Calculated properties

formula; space group; case; method; remark; result
rhombohedral KRuSe2; R3m, #160; -; BLYP; -; "density of states within about 0.2 eV of the Fermi level 1.188 states/eV per atom; mean Fermi velocity 1.703 10⁵ m/s"
Sn3Ge4C; P3m1; at 3 GPa; rev-vdW-DF2; -; density of states within about 0.2 eV of the Fermi level 0.095 states/eV per atom
tetragonal Mg2LaInSi; I4mm, #107; -; HSE06 hybrid DFT; -; density of states within about 0.2 eV of the Fermi level 0.465 states/eV per atom
ScIrRhGa; F-43m; -; BEEF-vdW; -; "density of states within about 0.2 eV of the Fermi level 0.204 states/eV per atom; mean Fermi velocity 4.210 10⁵ m/s; shear modulus (Hill average) 72.31 GPa; Young's modulus (Hill average) 190.2 GPa; elastic constant C11 241.2 GPa; elastic constant C12 136.1 GPa"
orthorhombic RhPt3; Pmmm, #47; -; r2SCAN meta-GGA; -; "density of states within about 0.2 eV of the Fermi level 1.801 states/eV per atom; mean Fermi velocity 3.200 10⁵ m/s; Drude plasma energy (mean over directions) 7.752 eV; resistivity times mean free path, ρλ (mean over directions) 3.668 10⁻¹⁶ Ω m²"
PtNi5; P-6m2; on the lattice of CoNi5; WC; -; "density of states within about 0.2 eV of the Fermi level 1.821 states/eV per atom; spin polarisation near the Fermi level -79.91 %; largest spin moment on one atom 0.683 μB"
hexagonal Nb5C2N3; P-6m2, #187; -; DFT (PBEsol); -; "density of states within about 0.2 eV of the Fermi level 0.436 states/eV per atom; shear modulus (Hill average) 189.4 GPa; Young's modulus (Hill average) 473.4 GPa; elastic constant C11 556.0 GPa; elastic constant C12 207.1 GPa; elastic constant C13 129.6 GPa"
tetragonal Y4AuZn; P4/mmm, #123; -; DFT (PBEsol); -; density of states within about 0.2 eV of the Fermi level 1.521 states/eV per atom
YO; P63/mmc; -; optB86b-vdW; -; density of states within about 0.2 eV of the Fermi level 0.316 states/eV per atom
orthorhombic Rh3Zn; Pmmm, #47; -; vdW-DF-cx; -; "density of states within about 0.2 eV of the Fermi level 1.113 states/eV per atom; mean Fermi velocity 2.848 10⁵ m/s"
tetragonal V2ZnCu; P4mm, #99; -; HSE06 hybrid DFT; -; "density of states within about 0.2 eV of the Fermi level 0.637 states/eV per atom; mean Fermi velocity 4.658 10⁵ m/s"
trigonal ZrMo2AlN4; P3m1, #156; -; DFT (PBEsol); -; "density of states within about 0.2 eV of the Fermi level 0.434 states/eV per atom; shear modulus (Hill average) 47.91 GPa; Young's modulus (Hill average) 133.5 GPa; elastic constant C11 246.7 GPa; elastic constant C12 141.2 GPa; elastic constant C13 197.1 GPa"
LaCu2P2; I4/mmm; -; HSEsol; -; density of states within about 0.2 eV of the Fermi level 0.258 states/eV per atom
InGa2S2; R3m; -; DFT (PBEsol); -; density of states within about 0.2 eV of the Fermi level 0.266 states/eV per atom
hexagonal Hf2TiMnAl3; P6mm, #183; uniaxial strain ε = -2% along [11-20]; PBEsol+SOC; -; "density of states within about 0.2 eV of the Fermi level 0.777 states/eV per atom; largest spin moment on one atom 2.364 μB; largest orbital moment on one atom, in size 0.026 μB"
monoclinic ZnInGa3; Cm, #8; -; r2SCAN meta-GGA; -; density of states within about 0.2 eV of the Fermi level 0.342 states/eV per atom
MnNi7; Fm-3m; -2.25% biaxial strain in the (001) plane; r²SCAN+rVV10; -; "density of states within about 0.2 eV of the Fermi level 0.881 states/eV per atom; spin polarisation near the Fermi level -67.81 %; largest spin moment on one atom 3.504 μB; energy relative to the unstrained cell 10.12 meV/atom; mean in-plane stress, positive in tension -7.298 GPa"
tetragonal ZrS; P4/nmm, #129; (001)-plane biaxial strain: +2%, cell clamped out of plane; HSE03; doubtful; "density of states within about 0.2 eV of the Fermi level 0.582 states/eV per atom; mean Fermi velocity 5.301 10⁵ m/s"
α-Rh2As; -; -; WC; -; "density of states within about 0.2 eV of the Fermi level 0.356 states/eV per atom; mean Fermi velocity 7.874 10⁵ m/s"
TaCr7; I4/mmm; -; r2SCAN meta-GGA; -; density of states within about 0.2 eV of the Fermi level 0.563 states/eV per atom
hexagonal WSnS2Se2; P-6m2, #187; -; DFT-LDA; -; density of states within about 0.2 eV of the Fermi level 0.318 states/eV per atom
hexagonal AlTe; P63/mmc, #194; -; DFT-LDA; -; "density of states within about 0.2 eV of the Fermi level 0.277 states/eV per atom; mean Fermi velocity 5.508 10⁵ m/s"
orthorhombic Mn3Ga2Al; Cmmm, #65; under +3% shear between [010] and [001]; r2SCAN meta-GGA; -; "density of states within about 0.2 eV of the Fermi level 0.454 states/eV per atom; spin polarisation near the Fermi level -33.65 %; largest spin moment on one atom 3.000 μB; energy relative to the unstrained cell 3.625 meV/atom; shear stress 2.922 GPa"
tetragonal Nb2VAu; P4/mmm, #123; -; mBEEF; -; "density of states within about 0.2 eV of the Fermi level 0.857 states/eV per atom; mean Fermi velocity 3.953 10⁵ m/s"
hexagonal HfMoB4; P6/mmm, #191; -; DFT (PBEsol); -; "density of states within about 0.2 eV of the Fermi level 0.363 states/eV per atom; shear modulus (Hill average) 216.1 GPa; Young's modulus (Hill average) 520.1 GPa; elastic constant C11 604.2 GPa; elastic constant C12 132.1 GPa; elastic constant C13 169.3 GPa"
tetragonal ScTaP2; P4/mmm, #123; -; r²SCAN+SOC; -; "density of states within about 0.2 eV of the Fermi level 0.480 states/eV per atom; mean Fermi velocity 6.941 10⁵ m/s"
Ti3MoN4; P-6m2; -; HSE06 hybrid DFT; -; "density of states within about 0.2 eV of the Fermi level 0.364 states/eV per atom; shear modulus (Hill average) 200.5 GPa; Young's modulus (Hill average) 497.0 GPa; elastic constant C11 564.2 GPa; elastic constant C12 222.9 GPa; elastic constant C13 108.9 GPa"
tetragonal LaTi2Zn; P4mm, #99; -; HSE06 hybrid DFT; -; "density of states within about 0.2 eV of the Fermi level 0.771 states/eV per atom; mean Fermi velocity 3.983 10⁵ m/s; shear modulus (Hill average) 42.94 GPa; Young's modulus (Hill average) 108.5 GPa; elastic constant C11 125.8 GPa; elastic constant C12 28.29 GPa"
orthorhombic Sr2PdGe; Amm2, #38; -; SCAN+rVV10; -; "density of states within about 0.2 eV of the Fermi level 0.524 states/eV per atom; mean Fermi velocity 3.885 10⁵ m/s"
orthorhombic ScNb2B4; Immm, #71; -; DFT (PBEsol); -; "density of states within about 0.2 eV of the Fermi level 0.228 states/eV per atom; shear modulus (Hill average) 216.6 GPa; Young's modulus (Hill average) 503.7 GPa; Poisson's ratio (Hill average) 0.163; longitudinal speed of sound in a polycrystal 9.338 km/s; transverse speed of sound in a polycrystal 5.925 km/s"
orthorhombic ordered Ta0.5Nb0.5W3; Cmmm, #65; -; BLYP; -; density of states within about 0.2 eV of the Fermi level 0.430 states/eV per atom
trigonal Mg2EuAs2; P-3m1, #164; (0001) in-plane biaxial strain of -1.5%; PBEsol+SOC; -; "density of states within about 0.2 eV of the Fermi level 1.001 states/eV per atom; largest spin moment on one atom 6.535 μB; largest orbital moment on one atom, in size 0.302 μB"